First-principles data

Q: What does r²SCAN+rVV10 give for a free-standing (111) film of 10 cation layers cut from polar orthorhombic (Pca21) HfO2 (polar axis c, with 1 × (F⁻ added on the positive face and O replaced by F on the negative face) per 45 Å² cell) (remark: not checked against measurements)?
A: The cation sublattice layer spacing L7–L8 (L1 at the positive face of the polarization P) is 2.938 Å, the cation sublattice layer spacing L8–L9 (L1 at the positive face of the polarization P) is 2.944 Å and the cation sublattice layer spacing L9–L10 (L1 at the positive face of the polarization P) is 2.927 Å.